Simulation summary

formula & symmetry & case & method & remark & result \\
\hline
single-atom Au adsorbate on free-standing puckered GeSe monolayer & - & - & HSE06 & such sites, shapes and spins missed their lab check & net spin moment (charge +1) 0.0 μB; distance from the Au atom to its nearest neighbour, Ge (charge +1) 2.37 Å; height of the Au atom above the sheet's outer atomic plane (charge +1) 1.06 Å; Bader charge of the Au atom (charge +1) -0.12 e; net spin moment (charge 0) 1 μB; distance from the Au atom to its nearest neighbour, Ge (charge 0) 2.57 Å \\
α-Al$_2$O$_3$ & R$\bar{3}$c & Hf incorporated on the Al sublattice (Hf$_{Al}$), net spin 0 μB at charge -1 and 1 μB at charge -2 & HISS & such values missed their lab check & emission width at 0 K (hole capture at charge -2) 0.71 eV \\
amorphous InGaZnO$_4$ cooled from the melt at 270 K/ps & - & O atom (bonded to 3 In and 1 Ga; 2.89 Å from the defect) at interstitial H (charge +1; as a hydroxyl; nearest metals In at 2.6 Å, In at 2.7 Å, In at 2.8 Å, Ga at 2.8 Å and Zn at 2.9 Å) & r2SCAN & such values missed their lab check; a learned potential made the glass; includes a lasting rearrangement of the glass & quadrupole coupling C_Q of ¹⁷O 2.05 MHz; field-gradient asymmetry η 0.42 \\
N on O's site in amorphous In-Ga oxide (In:Ga = 1:2) & - & at an O site originally bonded to Ga at 1.93 Å, Ga at 1.95 Å, Ga at 1.97 Å, In at 2.15 Å, Fermi level at the conduction band minimum, against ½N2 and ½O2 & DD-PBE0 & a learned potential made the glass; not checked against measurements, and a related check on crystals missed; a single hole may be bound too weakly; one site in one model; may include the glass's own relaxation; includes a lasting rearrangement of the glass & formation energy (charge 0) 4.69 eV \\